Simulation summary

Compound  Case  Theory  Remark  net spin within the atom's Voronoi cell [electrons]
ferroelectric orthorhombic hafnia  W_{Hf}, charge +1, spin 1/2, about C1 symmetry, nucleus: Hf with 7 O at 2.03 to 2.30 Å, 3.93 Å from the atom with the most spin  PBEsol on HSE06 geometries  the electron may be partly the host's own  0.007